α-Al2O3, Ni substituting for Al, charge 0, spin 1/2, about C1 symmetry, nucleus: O with 3 Al at 1.83 to 1.93 Å and 1 Ni at 1.96 Å, 1.96 Å from the atom with the most spin
functional: HSE06
isotropic ¹⁷O hyperfine coupling a: -45.8 MHz
axial ¹⁷O hyperfine coupling b (A∥ = a + 2b): -11.3 MHz
quadrupole coupling eQVzz/h of ¹⁷O: 2.89 MHz
field-gradient asymmetry η: 0.84
net spin on the atom (in its Voronoi cell): 0.059 electrons
net s spin on the atom (in its PAW sphere): 0.006 electrons

rutile TiO2 in P42/mnm, #136, defect pair of Ga substituting for Ti and Al substituting for Ti, charge -1, spin 1/2, about C1 symmetry, nucleus: O with 3 Ti at 1.94 to 1.98 Å, 2.73 Å from the atom with the most spin, mean of 2 alike
functional: r2SCAN on HSE06 geometries
remark: this charge is never the stable one; in a test radical the isotropic part was over 25% off the all-electron value
isotropic ¹⁷O hyperfine coupling a: -4.22 MHz
axial ¹⁷O hyperfine coupling b (A∥ = a + 2b): -4.59 MHz

bixbyite Y2O3, defect pair of an O vacancy and Ge substituting for Y, charge 0, spin 1/2, on the Y site with 6 O at a mean 2.28 Å, about C1 symmetry, nucleus: O with 3 Y at 2.14 to 2.23 Å, 3.0 Å from the atom with the most spin
functional: HSE06
remark: this charge is never the stable one
isotropic ¹⁷O hyperfine coupling a: -30.4 MHz
axial ¹⁷O hyperfine coupling b (A∥ = a + 2b): -5.85 MHz
quadrupole coupling eQVzz/h of ¹⁷O: -1.51 MHz
field-gradient asymmetry η: 0.84
net spin on the atom (in its Voronoi cell): 0.052 electrons
net s spin on the atom (in its PAW sphere): 0.004 electrons

monoclinic ZrO2 in P21/c, #14, defect pair of Ti substituting for Zr and Mg substituting for Zr, charge -1, spin 1/2, about C1 symmetry, nucleus: O with 1 Mg at 2.17 Å and 2 Zr at 2.21 to 2.26 Å, with the most spin
functional: DD-PBE0 on HSE06 geometries
remark: this charge is never the stable one
isotropic ¹⁷O hyperfine coupling a: -40.6 MHz
axial ¹⁷O hyperfine coupling b (A∥ = a + 2b): -124 MHz
quadrupole coupling eQVzz/h of ¹⁷O: -14.6 MHz
net spin on the atom (in its Voronoi cell): 0.846 electrons

quartz (SiO2) in P3221, #154, defect pair of an interstitial Na atom and S substituting for O, charge 0, spin 1/2, about C1 symmetry, nucleus: O with 2 Si at 1.61 Å, 3.63 Å from the atom with the most spin
functional: PBEsol on HSE06 geometries
isotropic ¹⁷O hyperfine coupling a: -9.86 MHz
axial ¹⁷O hyperfine coupling b (A∥ = a + 2b): -1.13 MHz
quadrupole coupling eQVzz/h of ¹⁷O: -5.08 MHz
net spin on the atom (in its Voronoi cell): 0.025 electrons

HfSiO4 in I41/amd, P on Si's site next to Y on Hf's site, charge +1, spin 1/2, about Cs symmetry, nucleus: O with 1 Si at 1.63 Å and 2 Hf at 2.13 to 2.26 Å, 2.7 Å from the atom with the most spin, mean of 2 alike
functional: HSE06
isotropic ¹⁷O hyperfine coupling a: -5.19 MHz
axial ¹⁷O hyperfine coupling b (A∥ = a + 2b): -7.53 MHz
quadrupole coupling eQVzz/h of ¹⁷O: -2.52 MHz
field-gradient asymmetry η: 0.76
net spin on the atom (in its Voronoi cell): 0.042 electrons
net s spin on the atom (in its PAW sphere): 0.001 electrons

beta-Ga2O3, defect pair of Fe substituting for Ga and Ca substituting for Ga, charge -1, spin 5/2, on the Ga site with 6 O at a mean 2.00 Å and the Ga site with 6 O at a mean 2.00 Å, about C1 symmetry, nucleus: O with 2 Ga at 1.83 to 1.97 Å, 1 Fe at 2.07 Å and 1 Ca at 2.31 Å, 2.07 Å from the atom with the most spin
functional: HSE06
isotropic ¹⁷O hyperfine coupling a: -11.5 MHz
axial ¹⁷O hyperfine coupling b (A∥ = a + 2b): -2.38 MHz
quadrupole coupling eQVzz/h of ¹⁷O: 4.23 MHz
field-gradient asymmetry η: 0.77
net spin on the atom (in its Voronoi cell): 0.086 electrons
net s spin on the atom (in its PAW sphere): 0.007 electrons

monoclinic HfO2 in P21/c, Sc on Hf's site next to a vacancy of O, charge +2, spin 1/2, on the O site with 3 Hf at a mean 2.08 Å, about C1 symmetry, nucleus: O with 1 Sc at 2.17 Å and 2 Hf at 2.19 to 2.31 Å, with the most spin
functional: HSE06
isotropic ¹⁷O hyperfine coupling a: -45.2 MHz
axial ¹⁷O hyperfine coupling b (A∥ = a + 2b): -117 MHz
quadrupole coupling eQVzz/h of ¹⁷O: -13.2 MHz
field-gradient asymmetry η: 0.14
net spin on the atom (in its Voronoi cell): 0.772 electrons
net s spin on the atom (in its PAW sphere): 0.011 electrons